At the r2SCAN+rVV10 level, the neutral As vacancy (site 2 of 2) in orthorhombic cadmium diarsenide [Pna2_1] (supercell of 24 atoms, under cadmium-rich conditions) shows a formation enthalpy of 1.98 eV.
According to DFT-LDA, the neutral Te vacancy (site 2 of 5) in trigonal Hg2Zn4SeTe5 [P3m1] (48-atom supercell, referenced to the pure elements) (remark: doubtful: it includes the strain energy of another functional's geometry) has a formation enthalpy of 2.16 eV.
At the r²SCAN level, the neutral Mg vacancy in rhombohedral MgHg3S3Se [R3m] (32-atom supercell, referenced to the pure elements) shows a formation enthalpy of 5.50 eV.
At the HSE level, the neutral Sc vacancy (3-fold site) in hexagonal Sc4P3Te [P6_3/mmc] (48-atom supercell, referenced to the pure elements) (remark: doubtful: it includes the strain energy of another functional's geometry) shows a formation enthalpy of 3.74 eV.
According to GGA-PBEsol, the neutral Pb vacancy in monoclinic K2PbZrTe4 [P2/m] (32-atom supercell, referenced to the pure elements) (remark: doubtful) has a formation enthalpy of 2.34 eV.
According to PET-OMat-S+D3(BJ) (machine-learned potential), the neutral Se vacancy (site 3 of 7) in monoclinic ordered HfS0.25Se1.75 [Pm] (24-atom supercell, referenced to the pure elements) has a formation enthalpy of 3.61 eV.
At the optB88-vdW level, the neutral C vacancy (next to 3 Mo and 3 Zr) in monoclinic Zr2Ta2MoC5 [C2/m] (30-atom supercell, referenced to the pure elements) (remark: doubtful: it includes the strain energy of another functional's geometry) shows a formation enthalpy of 0.08 eV.
At the r²SCAN level, the neutral Sn vacancy (site 2 of 5) in monoclinic Sn5Ge3Si4 [Pm] (24-atom supercell, referenced to the pure elements) shows a formation enthalpy of 1.84 eV.
At the PET-OMAD-S (machine-learned potential) level, the neutral vanadium vacancy (next to 8 V) in tetragonal NbV5Mo2 [I4/mmm] (32-atom supercell, referenced to the pure elements) shows a formation enthalpy of 2.81 eV.
At the optB88-vdW level, a neutral C interstitial in TaPd6Te [P4/mmm] (32-atom cell, from the pure elements) (remark: doubtful: it includes the strain energy of another functional's geometry) shows a formation enthalpy of 2.80 eV.
According to HSE, a neutral N interstitial defect in tetragonal Nb8Pd [I4/mmm] (supercell of 27 atoms, under palladium-rich conditions) (remark: doubtful: it includes the strain energy of another functional's geometry) has a formation enthalpy of -2.30 eV.
According to GGA-PBEsol, neutral Pd on the Nb site in tetragonal TiNbPdZn [P4mm] (32-atom supercell, referenced to the pure elements) has a formation enthalpy of -0.49 eV.
According to PET-OMAD-S (machine-learned potential), the neutral Si vacancy (site 3 of 6) in triclinic SnSi6CGe6 [P1] (28-atom supercell, referenced to the pure elements) has a formation enthalpy of 1.41 eV.
At the r²SCAN level, the neutral Ge vacancy in orthorhombic Ag3GeS4 [Pmn2_1] (32-atom supercell, referenced to the pure elements) shows a formation enthalpy of 1.88 eV.
According to r²SCAN, the neutral Ru vacancy (next to 2 Ge, 2 Mo, 4 Ru and 6 Si) in monoclinic Mo2Ru3Si3Ge2 [P2/m] (30-atom supercell, referenced to the pure elements) has a formation enthalpy of 1.73 eV.
At the r2SCAN+SOC level, the neutral As vacancy (site 2 of 3) in tetragonal Ca2ScPd3As4 [P-4m2] (40-atom supercell, referenced to the pure elements) (remark: doubtful: it includes the strain energy of another functional's geometry) shows a formation enthalpy of 0.39 eV.
At the GGA-PBEsol level, the neutral P vacancy (site 1 of 3) in rhombohedral Al4B3P3As4 [R3m] (56-atom supercell, referenced to the pure elements) (remark: doubtful) shows a formation enthalpy of 3.20 eV.
According to GGA-PBEsol, neutral Cu on the Ni site (site 3 of 3) in monoclinic Ni3Au2CuSn2 [Pm] (32-atom supercell, referenced to the pure elements) has a formation enthalpy of 0.17 eV.
According to LAK, neutral interstitial Al in monoclinic Ga3Al3PAs5 [Pm] (24-atom supercell, referenced to the pure elements) (remark: doubtful: it includes the strain energy of another functional's geometry) has a formation enthalpy of 3.89 eV.
According to r2SCAN+D3(BJ), the neutral S vacancy (site 3 of 3) in triclinic Hf2Zr2S3Se5 [P1] (24-atom supercell, referenced to the pure elements) has a formation enthalpy of 4.53 eV.
At the mBEEF level, a neutral Pd-on-In antisite in Pd2Au3In3 [P31m] (24-atom cell, from the pure elements) (remark: doubtful: it includes the strain energy of another functional's geometry) shows a formation enthalpy of 0.68 eV.
At the PET-MAD-S 1.6 (machine-learned potential) level, the neutral Br vacancy in hexagonal ruthenium tribromide [P6_3/mcm] (supercell of 24 atoms, under ruthenium-rich conditions) (remark: doubtful: it includes the strain energy of another functional's geometry) shows a formation enthalpy of 1.57 eV.
At the r²SCAN level, neutral interstitial O in rhombohedral Sr2BiNbO6 [R3] (30-atom supercell, referenced to the pure elements) shows a formation enthalpy of 0.33 eV.
At the HSE level, neutral Cd on the Zn site in rhombohedral CdZn3S3Te [R3m] (32-atom supercell, referenced to the pure elements) shows a formation enthalpy of 0.29 eV.
According to r2SCAN+SOC, the neutral Sb vacancy in trigonal SrCu2SnSb2 [P-3m1] (24-atom supercell, referenced to the pure elements) (remark: doubtful: it includes the strain energy of another functional's geometry) has a formation enthalpy of 2.35 eV.
At the GGA-PBEsol level, the neutral Al vacancy (next to 1 As and 3 Sb) in monoclinic Ga2AlAsSb2 [Pm] (24-atom supercell, referenced to the pure elements) (remark: doubtful) shows a formation enthalpy of 2.03 eV.
At the GGA-PBEsol level, neutral I on the Cl site in orthorhombic ordered InCl0.25I0.75 [Cmmm] (32-atom supercell, referenced to the pure elements) (remark: doubtful: the cell's symmetry or starting geometry may have kept it from a lower structure) shows a formation enthalpy of 0.32 eV.
At the GGA-PBEsol level, a neutral N vacancy (site 1 of 3) in Hf6CN5 [R-3] (48-atom cell, from the pure elements) shows a formation enthalpy of 3.17 eV.
At the HSE level, neutral interstitial Se in trigonal Hg3Zn5S5Se3 [P3m1] (48-atom supercell, referenced to the pure elements) (remark: doubtful: it includes the strain energy of another functional's geometry) shows a formation enthalpy of 1.54 eV.
According to r²SCAN, a neutral Ga-on-Sb antisite in Zr5Ga2Sb [Fmmm] (32-atom cell, from the pure elements) has a formation enthalpy of 1.19 eV.
According to HSE, neutral Hf on the Sr site in monoclinic Sr2HfTiO6 [C2/m] (30-atom supercell, referenced to the pure elements) (remark: doubtful: it includes the strain energy of another functional's geometry) has a formation enthalpy of 2.15 eV.
At the HSE level, the neutral W vacancy in tetragonal NbW2Mo5 [I4/mmm] (32-atom supercell, referenced to the pure elements) (remark: doubtful: it includes the strain energy of another functional's geometry) shows a formation enthalpy of 4.70 eV.